Computed values

[PBEsol on HSE06 geometries] diamond cubic Si in Fd-3m, interstitial vanadium (V, which isn't a vacancy), charge +2, spin 3/2, about Td symmetry, nucleus: Si with 4 Si at 2.36 to 2.42 Å and 1 V at 2.76 Å, 2.76 Å from the atom with the most spin, mean of 6 alike (remark: the isotropic part lacks core polarization): isotropic ²⁹Si hyperfine parameter A_iso = -0.60 MHz, ²⁹Si dipolar hyperfine coupling T (A∥ = a_iso + 2T) = -3.16 MHz